Simulation summary

Formula	Symmetry	System	Functional	Result
WAs2	C2/m	Co substitutional on W, site fraction 1/12	r2SCAN	N(E) within ~0.4 eV of EF 0.373 states/eV per atom
GaAl3As3Sb	P3m1	-	DD-RSH-CAM	computed largest energy gap near the Fermi level 0.997 eV; computed occupied-unoccupied gap 0.997 eV
MgLa2YO	P4/mmm	neutral Y-on-La antisite, 30-atom cell, from the pure elements	PBEsol	defect formation enthalpy ΔHf 0.00 eV
GaAl4P2As3	Imm2	-	MACE-MPA-0 (machine-learned potential)	atomic volume 22.3 Å^3/atom
SnBiSe3	R-3	-	r2SCAN0	optical absorption threshold at 10 per micron 2.268 eV; reflectivity R(λ = 589 nm) 34.19 %; refractive index at a wavelength of 589 nm 3.803; k at 589 nm 0.213; refractive index at a wavelength of 193 nm 1.574; k at 193 nm 2.536
BaMg5Pt2 (010) surface	Immm	d_slab = 4.1 Å	r2SCAN	average nearest-neighbor distance 2.741 Å; slab thickness between the outermost nuclei 2.836 Å; shortest interatomic distance 2.559 Å
Sr2Mg2Zn3CuSi4	Cm	-	PET-OMat-S (machine-learned potential)	B0 55 GPa
Zr2ZnN (001) surface	Cmcm	d_slab = 6.6 Å	r2SCAN	N(E) within ~0.2 eV of EF 0.582 states/eV per atom